Computed values

[DFT (LDA)] RuAg2 [Fm-3m], (111) surface, 7.2 Å film: net spin moment = 0.63 μB/atom
[DFT-PBEsol] tetragonal GaAl2P3 [I-4m2], (100) surface, 3.9 Å thick film: specific surface energy = 0.78 J m-2
[DFT (LDA)] Ga5AlP5As [Pm], Pb substituting for Ga (site 2 of 5), 10% Pb: lattice constant a = 6.749 Å, unit cell dimension b = 3.886 Å, lattice parameter c = 9.519 Å, average distance from the dopant site to its 4 nearest neighbors = 2.620 Å, change in average atomic volume = 3.466 %
[DFT-PBEsol] orthorhombic chromium monoboride, (001) surface, 4.3 Å thick film: specific surface energy = 4.29 J m-2
[HSE06@PBE] monoclinic ordered Ga0.5Al0.5As [Cm], (010) surface, 8.0 Å thick film: theoretical electronic band gap = 1.68 eV
[GFN1-xTB (tight binding)] triclinic Ge6Si [P-1]: theoretical widest band gap in the vicinity of the Fermi level = 0.206 eV, theoretical occupied-unoccupied gap = 0.206 eV
[DFT (LDA)] rhombohedral Ti2CN [R-3m]: density of states within about 0.4 eV of the Fermi energy = 0.306 states/eV per atom
[DFT (LDA)] monoclinic ordered Ge0.2Si0.8 [C2/m], (100) surface, 11.3-Å-thick slab passivated with hydrogen (remark: doubtful: it includes the strain energy of another functional's geometry): E_surf with the bulk solid and H2 molecules as reference states = 0.153 J m-2
[DFT-PBE] orthorhombic Zr2TiWSi8 [C222]: formation energy from the elements = -0.46 eV atom⁻¹
[DFT-PBEsol] baddeleyite-type titanium dioxide [P21/c], (001) surface, 9.9 Å thick film: average nearest-neighbour interatomic distance = 1.838 Å, distance between the top and bottom atomic planes of the slab = 9.382 Å, shortest interatomic distance = 1.784 Å
[DFT (LDA)] C49 titanium disilicide, (100) surface, 8.9 Å thick film: workfunction = 4.68 eV [lab value: TiSi2 (Fddd): work function 4 eV]
[r2SCAN+D3(BJ)] BeZnSi2C2S2, sheet (remark: doubtful): workfunction = 4.12 eV
[DFT-PBE] rhombohedral RhCo [R-3m], (11-20) surface, 6.5 Å thick film: theoretical electronic band gap = 0.00 eV
[WC] monoclinic Hf2Ta2NbC5 [Cm]: density of states within about 0.4 eV of the Fermi energy = 0.276 states/eV per atom
[PBE+rVV10L] BiScAl2O6 [R3], neutral Li interstitial, 40-atom cell (remark: doubtful): total magnetization of the cell = 0.314 Bohr magnetons, largest atomic spin magnetic moment = 0.038 Bohr magnetons
[PET-OMAD-S (machine-learned potential)] cubic ordered Zn0.25Cd0.75Te [Pm-3m]: Hill-averaged shear modulus GH = 21.81 GPa, E_VRH = 58.37 GPa, largest normal-mode wavenumber at the simulation cell's Brillouin-zone center = 142.3 cm^-1, Poisson's ratio (Hill) = 0.338, polycrystalline longitudinal sound velocity = 3.498 km/s, polycrystalline transverse sound velocity = 1.731 km/s